Computed values

Calculations on Li2Ti2VO7 [P21/m] with PBE+U yield an a-axis lattice constant of 7.536 angstrom, a lattice constant b of 3.787 angstrom, a length of lattice vector c of 9.425 angstrom and a conventional unit cell angle β of 97.20 °.

Calculations on Zr2MoN3 [Immm] (pressure: 12 GPa) with WC yield a computed electronic band gap of 0.00 eV.

With DFT (PBEsol), we obtain for ordered Ga0.75Al0.25N [P-43m] ((001) biaxial strain, ε = +1.6%) a crystallographic density D_x of 5.372 g/cm^3, a ⟨d_NN⟩ of 1.924 angstrom, a minimum distance from N to its nearest neighbors of 1.905 angstrom, a maximum first-shell bond length around nitrogen of 1.957 angstrom and an out-of-plane strain ε_⊥ for the (001) orientation of -1.791 %.

Calculations on SnHgSeTe [Pmm2] with revPBE yield a computed electronic band gap of 0.00 eV.